Calculated properties

At the SevenNet-0 (machine-learned potential) level, Sc2SbPO6 [R3m, #160] shows a lowest zone-centre optic mode frequency (negative when imaginary) of 67.19 cm⁻¹.
According to hybrid DFT (HSE06), In3Ga4P6As [R3m, #160] (+2% isotropic strain within the (0001) plane) has an atomic volume of 24 Å^3/atom.
According to MS-B86bl, Ti4CoCu8Al3 [P4/mmm, #123] (at 16 gigapascals) has a net magnetic moment μ of 0.3 μ_B/atom.
At the DFT (r2SCAN) level, Rh7Sn3 [C2/m, #12] (at 6 gigapascals) shows an average DOS within approximately ±0.2 eV of the Fermi level of 0.562 states/eV per atom.